DFT results

Within HSEsol, Y4NiRu3Ga [Cm, no. 8] is found to have a N(E) within ~0.4 eV of E_F of 0.494 states/eV per atom.
The neutral point defect H_i in Y8GeAs3Te3 [R-3m, no. 166] (30-atom host supercell) was studied in HSE06, where its N(E) within ~0.4 eV of E_F equals 0.339 states/eV per atom.
The point defect Ga_Sn in CaZnSn [F-43m, no. 216] (1 of 8 replaced) was studied in r2SCAN, where its N(E) within ~0.4 eV of E_F equals 0.164 states/eV per atom.
The neutral point defect Se_Sc (site 2 of 3) in Sc5Se8 [C2/m, no. 12] (26-atom host supercell) was studied in PBEsol, where its N(E) within ~0.4 eV of E_F equals 0.263 states/eV per atom.
Within r2SCAN, Hf substituting for Ca in Sr5Ca2 [C2/m] (1 in 8) is found to have a N(E) within ~0.4 eV of E_F of 1.300 states/eV per atom.
A neutral W vacancy in WMnFe4 [F-43m] (24-atom cell) was studied in r2SCAN, where its N(E) within ~0.4 eV of E_F equals 0.657 states/eV per atom, its spin polarization P close to the Fermi level equals -16.84 % and its maximum atom-resolved spin moment equals 3.650 Bohr magnetons.
Within LDA, the neutral point defect V_Hf (6-fold site) in Hf4SiN3 [P6_3/mmc, no. 194] (48-atom host supercell) (remark: doubtful) is found to have a N(E) within ~0.4 eV of E_F of 0.261 states/eV per atom.
A neutral H interstitial in Zr5TaSi4 [P4/m] (30-atom cell) was studied in mBEEF, where its N(E) within ~0.4 eV of E_F equals 0.531 states/eV per atom.
Within HSE06, Ba3Sr4 [I4/mmm, no. 139] is found to have a N(E) within ~0.4 eV of E_F of 1.195 states/eV per atom.
Within r2SCAN+D3(BJ)-ATM+SOC, the point defect Ga_Al (next to 6 Al, 2 Pt and 6 Ru) in Ru3PtAl4 [Pmmm, no. 47] (1 of 16 replaced) is found to have a N(E) within ~0.4 eV of E_F of 0.497 states/eV per atom.
Within HISS, the point defect Ge_Ga (8-fold site) in SrLaGa2 [P-1, no. 2] (1 of 16 replaced) is found to have a N(E) within ~0.4 eV of E_F of 0.483 states/eV per atom.
The point defect Cu_Ni in MnNiZn6 [P4/mmm, no. 123] (1 of 4 replaced) was studied in r2SCAN, where its N(E) within ~0.4 eV of E_F equals 0.316 states/eV per atom, its spin polarization P close to the Fermi level equals -8.77 % and its maximum atom-resolved spin moment equals 3.614 Bohr magnetons.
The point defect Ge_P in Al2PAs [C2/m, no. 12] (1 of 12 replaced) was studied in r2SCAN+SOC, where its N(E) within ~0.4 eV of E_F equals 0.211 states/eV per atom.
Within SOGGA11, the point defect Ge_Al in CuAl2O4 [I4_1/amd, no. 141] (1 of 8 replaced) is found to have a N(E) within ~0.4 eV of E_F of 0.485 states/eV per atom, a spin polarization P close to the Fermi level of -72.46 %, a net spin magnetization integrated over the cell of 3 Bohr magnetons and a maximum atom-resolved spin moment of 0.577 Bohr magnetons.
Within HSEsol, a neutral Al vacancy (14-fold site) in RuNi4Al5 [P4/m] (30-atom cell) is found to have a N(E) within ~0.4 eV of E_F of 0.350 states/eV per atom.
Within PBEsol, Pd substituting for Au in Au2Cu13 [P-1] (1 in 4) is found to have a N(E) within ~0.4 eV of E_F of 0.303 states/eV per atom.